DFT results

- gas-phase ligand-exchange reaction Al(CH<sub>3</sub>)<sub>2</sub>Cl + SiH(CH<sub>3</sub>)<sub>3</sub> → AlH(CH<sub>3</sub>)Cl + Si(CH<sub>3</sub>)<sub>4</sub>: transition-state theory with Eckart tunneling on r2SCAN-D4//ωB97X-D3(BJ) (remark: not checked against measurements) log10 k<sub>HPL</sub> at 100 °C (k in cm³/molecule/s) -27.6, log10 k<sub>HPL</sub> at 200 °C (k in cm³/molecule/s) -25.0, log10 k<sub>HPL</sub> at 300 °C (k in cm³/molecule/s) -23.3, log10 k<sub>HPL</sub> at 400 °C (k in cm³/molecule/s) -22.1
- gas-phase reaction Ta(CH<sub>3</sub>O)<sub>4</sub>(OH) + H<sub>2</sub>O → Ta(CH<sub>3</sub>O)<sub>3</sub>(OH)<sub>2</sub> + CH<sub>3</sub>OH: transition-state theory with Eckart tunneling on ωB97M-V//ωB97X-D3(BJ) (remark: this method missed its lab check on rates; overstated, as the saddle lies below the reactants) log10 k<sub>HPL</sub> at 100 °C (k in cm³/molecule/s) -12.3, log10 k<sub>HPL</sub> at 200 °C (k in cm³/molecule/s) -12.6, log10 k<sub>HPL</sub> at 300 °C (k in cm³/molecule/s) -12.8, log10 k<sub>HPL</sub> at 400 °C (k in cm³/molecule/s) -12.8